Calculated properties

suspended 12-cation-layer-thick TiO2 membrane cut parallel to the (110) plane of anatase (I41/amd), H2O coverage of 3 per 25 Å² on each side by HSE06 on r2SCAN+rVV10 geometries (remark: not checked against measurements; some molecules are loosely bound and turn easily; sensitive to the arrangement of H) -> magnitude of the difference between its faces' vacuum levels 0.07 eV, change in ionisation energy from the bare film (from the bulk band edge, mean of both faces) -1.09 eV
a free-standing (010) film of 5 cation layers cut from polar orthorhombic (Pca21) ZrO2, polar axis c, bare by LDA on r2SCAN+rVV10 geometries (remark: not checked against measurements; it may have no barrier to the lower form; only metastable) -> magnitude of the difference between its faces' vacuum levels 0.13 eV
a free-standing (111) film of 5 cation layers cut from cubic (fluorite, Fm-3m) CeO2, with 3 NH3 taken up on each face per 51 Å² cell by PBEsol on r2SCAN+rVV10 geometries (remark: not checked against measurements; some molecules are loosely bound and turn easily; sensitive to the arrangement of H) -> magnitude of the difference between its faces' vacuum levels 0.01 eV
m-Hf0.5Zr0.5O2 (001) slab in vacuum (P21/c, 2 cation layers), Hf/Zr alternating plane by plane, after adsorption of 2 H2O per side per 27 Å² cell by LDA on r2SCAN+rVV10 geometries (remark: not checked against measurements; sensitive to the arrangement of H) -> magnitude of the difference between its faces' vacuum levels 0.11 eV